Crystal & Case & Theory & Shortest B–F bond length (central atom to ligand) [Å] & max. central atom-ligand distance d(B-F) [Å] & R_B–O [Å] & Smallest angle subtended at boron by two bonded fluorine atoms [deg] & Largest ∠F–B–F [deg] & Minimum F-B-O angle [deg] \\
\hline
gaseous BF3(OH2) & name: aquatrifluoroboron & ωB97X-D3(BJ) & 1.342 & 1.356 & 1.809 & 116 & 117 & 100 \\